r²SCAN predicts that CaNi$_{2}$Zn$_{3}$ in No. 191 has a cell volume per atom of 15.4 Å³ per atom.
r2SCAN+rVV10 gives TaNiSe5 in Cmcm an average Ni Bader charge of 0.47 e, an average Ta Bader charge of 1.83 e and an average Se Bader charge of -0.46 e.
HSE predicts that C8H6CuN3 in P21/c has a calculated band gap of 2.55 eV.
r2SCAN+rVV10 shifted to the HSE06 gap gives Te$_{2}$BrCl in No. 12 a calculated absorption onset energy minus bandgap of 0.50 eV, a direct absorption onset at α = 10 μm⁻¹ of 2.30 eV, an α at 589 nm (direct transitions only) of 6.2 per μm and a photovoltaic efficiency limit of a 0.5 μm film from direct optical transitions of 20.0 %.